Simulation summary

Task: estimate the r2SCAN result for the dilute limit of Ca doping in Ta2ZrN (space group P4/nmm).
Answer: heat of solution of Ca 0.55 eV, heat of solution of Ca at saturation 0.59 eV and change of volume by one atom of Ca 3.7 Å³

Task: estimate the r2SCAN result for the dilute limit of Ca doping in Zr2Hf3N4 (space group C2/m).
Answer: heat of solution of Ca 0.68 eV, heat of solution of Ca at saturation 0.68 eV and change of volume by one atom of Ca 4.2 Å³

Task: estimate the r2SCAN result for a dilute Ca solute in Hf2NbC2 (space group C2/c).
Answer: heat of solution of Ca 2.01 eV, heat of solution of Ca at saturation 2.01 eV and change of volume by one atom of Ca 5.1 Å³

Task: estimate the r2SCAN result for the dilute limit of Ca doping in FeMo4Ta5 (space group P4/mmm).
Answer: heat of solution of Ca 3.12 eV, heat of solution of Ca at saturation 3.12 eV and change of volume by one atom of Ca 5.7 Å³